DFT results

otherwise H-terminated GaN(0001) under +3.0% in-plane strain, reaction CH3* + H* → CH4(g) (recombinative desorption) at two neighbouring top atoms (Ga-CH3 and Ga-H), θ_H = 0.75 ML, cell area 1.11 nm²; r2SCAN+rVV10 (remark: this method missed its lab check on barriers); activation barrier: 2.53 eV; reverse barrier (from the adsorbed products): 0.69 eV
first transition state in the aqueous cleavage of the Si-N bond of Si(NHSiH3)3-NH2 (a cluster model of silicon nitride) by water (helped by H2PO4⁻), 3 further explicit waters, etchant at 1 mol/L, associative path; at this point: Si-O forms and H transfer; ωB97M-V/SMD//B3LYP-D4; Si-N Wiberg bond order (bond to the leaving group): 0.52; intrinsic atomic orbital charge on the central Si: 1.71 e; intrinsic atomic orbital charge on the leaving N: -0.78 e; Si-O Wiberg bond order (forming bond): 0.37
Ir [Fm-3m], free-standing (100) nanofilm (thickness 0.77 nm), 4 layers of atoms, upper face decorated with ordered fluorine adatoms (6.7 nm⁻²), J ∥ [011], T = 300 K; PBEsol + non-self-consistent spin-orbit coupling on rescaled r2SCAN geometries (remark: not checked against measurements); ballistic conductance per width (Fermi level shifted by -0.2 eV): 13.1 G₀/nm; ballistic conductance per width (Fermi level shifted by -0.1 eV): 12.6 G₀/nm; ballistic conductance per width (Fermi level shifted by +0.1 eV): 12.5 G₀/nm; ballistic conductance per width (Fermi level shifted by +0.2 eV): 11.7 G₀/nm
the gas-phase dissociative electron attachment e⁻ + SiFI3 → SiI3 + F⁻; PBE0-D3(BJ)//ωB97X-D3(BJ) (remark: not checked against measurements); thermochemical threshold energy at 0 K: 2.65 eV
the aqueous reaction H2O2 + Si(OH)3(GeH3) → H2O + Si(OH)3(OGeH3), undissociated molecules at 1 mol/L in pure water, no explicit solvent; LC-ωPBE-D3(BJ)/SMD//B3LYP-D4 (remark: checked against only a few measurements); Gibbs energy of reaction at 25 °C: -463.4 kJ/mol
the reaction Si2H6* → SiH3SiH2* + H* on Mo(110) precovered with 5.3 Cl per nm², 1.12 nm² cell; harmonic transition-state theory on optB88-vdW//rev-vdW-DF2 (remark: the same calculation in rev-vdW-DF2 missed its lab check on clean surfaces' barriers; the layer rearranges into a higher form than its reference, and a lower one may exist; an adsorbate has partly split; an adsorbed state may be short-lived); log10 of the backward rate constant in s⁻¹ (300 °C, per site at unit coverages): 13.1
the gas-phase dissociative ionization e⁻ + InMe2I → InMeI⁺ + CH3 + 2 e⁻; PBE0-D3(BJ)//ωB97X-D3(BJ) (remark: not checked against measurements); thermochemical threshold energy at 0 K: 9.18 eV
bare Ru(0001), surface Ru atom (bonded to H and 9 Ru, and to Al of the adsorbate; 0.1 Å above the adsorbate-free surface's top heavy atom) beside intact adsorbed AlHMe2, coverage 0.99 per nm²; r2SCAN on r2SCAN+rVV10 geometries (remark: at best metastable, as a reacted form is lower); Bader charge of Ru (ground state): -0.24 e; Bader charge of Ru (with the core hole, counting its charge): -0.49 e
gas-phase reaction GaH2(NiPr2) → GaH3 + iPrN=CMe2; PBE0-D3(BJ); magnitude of the transition state's imaginary frequency: 714 cm-1; C-H distance in the transition state (breaking bond): 1.649 Å; Ga-N distance in the transition state (breaking bond): 2.033 Å; Ga-H distance in the transition state (forming bond): 1.686 Å
near-interfacial O_i defect in an a-HfO₂/a-InGaZnO₄ stack, a-HfO₂ side, 3.9 Å from interface 1, nearest neighbors 3 Hf and 1 O (q = +2), 3 Hf (q = -2); hybrid DFT (HSE06) (remark: one site in one model; not converged with the cell's size; this method missed its lab check; includes rebonding); mass-weighted displacement ΔQ between the charge states (+2/+1): 11.7 amu^½ Å
amorphous InZnO_x (In/Zn = 1/3), O atom (bonded to 1 In and 3 Zn; 3.28 Å from the defect) (the lower in coupling of 2 such) at an O vacancy holding one H (charge -1; as H on metal; the missing O was bonded to 4 Zn; nearest metals Zn at 1.3 Å, Zn at 1.7 Å, Zn at 1.7 Å, Zn at 2.8 Å and In at 3.3 Å); LAK on r2SCAN geometries (remark: such values missed their lab check; a learned potential made the glass; it may ionize in a larger cell; metals trap two of the electrons, and in HSE06 such forms are almost never as stable as charge +1; includes a lasting rearrangement of the glass); quadrupole coupling C_Q of ¹⁷O: -2.69 MHz
the reaction SiClF* → SiF* + Cl* on Si-terminated TaSi2(10-12); r2SCAN+rVV10//rev-vdW-DF2 (remark: the same calculation in rev-vdW-DF2 missed its lab check; the saddle is mainly another motion than the bond's breaking); activation barrier from the adsorbed reactant: 0.27 eV